Computed values

Compound; Space group; System; Functional; Remark; Energy of formation [eV/atom]; experiment
rhombohedral Co1 F6 Ga1; R-3; -; r²SCAN; -; -2.48; -
monoclinic Hf1 Mo2 S4 Se4 Zr1; C2/m; -; rev-vdW-DF2; -; -1.00; -
α-NbO2; I41/a; -; r²SCAN; -; -2.79; formation enthalpy -2.752 eV/atom (deformed rutile, 298.15 K, third-law analysis of data at 1673-1823 K, H2 reduction equilibrium)
orthorhombic S3 Se1 Y4; Cmmm; -; GGA-PBEsol; -; -2.09; -
tetragonal Cd1 Pt2 Sc1; P4/mmm; -; WC; -; -0.81; -
orthorhombic K1 Np2 Se6; Immm; -; r2SCAN-L; doubtful: it includes the strain energy of another functional's geometry; -1.30; -
Hf5RhIr4; P4/mmm; -; MACE-MPA-0 (machine-learned potential); -; -0.90; -
monoclinic Ga2 S1 Se1 Te1; Pm; -; rev-vdW-DF2; -; -0.45; -
NbS3-I; P-1; -; MACE-MPA-0 (machine-learned potential); doubtful: it includes the strain energy of another functional's geometry; -0.76; -
monoclinic P1 Sc4 Sn1 Te2; P2/m; -; r²SCAN; -; -1.28; -
tetragonal Mo3 Nb2 Ta1; I4/mmm; ordered I4/mmm structure with 56% unlike-atom pairs; r2SCAN+SOC; doubtful: it includes the strain energy of another functional's geometry; -0.16; -
MnGe; P213; -; r²SCAN; doubtful; -0.07; -
NbWS3Se; P3m1; -; rVV10; -; -0.92; -
tetragonal Ag1 Al1 Cd2 Te4; I-42m; -; AM05; -; -0.27; -
orthorhombic Be1 Cu2 Se4 Sn1; Ama2; -; r²SCAN; -; -0.41; -
tetragonal Mo5 Ta1 W2; P4/mmm; -; GGA-PBEsol; -; -0.08; -